DFT results

β-Si<sub>3</sub>N<sub>4</sub>(0001) surface with 6.0 NH<sub>2</sub>/nm² and 6.0 NH/nm², reaction N-H* + N-Si(SiCl3)Cl2* → (N)2Si(SiCl3)Cl* + HCl (later ligand exchange; following N-H* + Si2Cl6 → N-Si(SiCl3)Cl2* + HCl; the grafted Si is bonded to one NH of the surface; SiCl3 = trichlorosilyl), 1.50 nm² cell | r2SCAN+rVV10 (remark: not checked against measurements; may be largely strain; other bonds change too) | reaction energy (to the separated products): 1.87 eV | reaction energy (to the adsorbed products, before desorption): 0.75 eV | desorption energy of the gaseous product: 1.12 eV